Calculated properties

RhIr5 (#123) was studied in PBEsol, where its DOS within ~0.2 eV of EF equals 0.949 states/eV per atom, its isotropically averaged Drude plasma energy equals 9.734 eV, its basal-plane Drude plasma energy ħω_p equals 9.969 eV, its free-carrier plasma energy in the c direction equals 9.245 eV, its ρ0λ averaged over transport directions equals 3.987 10⁻¹⁶ Ω m² and its ab-plane ρ × λ equals 3.783 10⁻¹⁶ Ω m².
FeTi3Co4 (#229) was studied in r²SCAN+rVV10, where its DOS within ~0.2 eV of EF equals 0.569 states/eV per atom, its DOS spin polarization near EF equals 62.24 % and its maximum atom-resolved spin moment equals 3.221 μB.
ReRh2 (Cmcm) (+2% biaxial strain in the (010) plane, other dimensions held) was studied in BEEF-vdW, where its DOS within ~0.2 eV of EF equals 0.741 states/eV per atom, its ΔE vs. the undeformed cell equals 23.10 meV/atom and its half-trace of the in-plane stress tensor (compression negative) equals 12.60 GPa.
Rh3Ir (Pm-3m) (-3% uniaxial strain along [001]) was studied in GAM, where its DOS within ~0.2 eV of EF equals 1.457 states/eV per atom, its Fermi-surface average of vF equals 4.430 10⁵ m/s, its ΔE vs. the undeformed cell equals 12.86 meV/atom and its uniaxial stress σ (positive in tension) equals -9.050 GPa.